When tetrakis(dimethylamido)hafnium adsorbed on a full inhibitor layer of (dimethylamino)dimethyl(octyl)silane (bound by SiMe2(nOct)(NMe2) → SiC12H28N* + ½ H2; 1.9 per nm²), less one molecule per cell, on clean (0001) surface of ruthenium (1.57 nm² supercell) is calculated with r2SCAN+rVV10 (remark: a better pose may have been missed; the reference layer relaxed to a lower form), the closest H···Ru contact, H of the molecule to Ru of the surface is 2.08 angstrom, the precursor Hf height above the top non-hydrogen atom of the undisturbed layer is -0.2 angstrom and the net Bader charge of the adsorbed molecule is 0.02 e.